DFT results

Task: estimate the r²SCAN result for SrAu3Ag2 (P6/mmm).
Answer: product of resistivity and electron mean free path along the c direction 9.603 10⁻¹⁶ Ω m²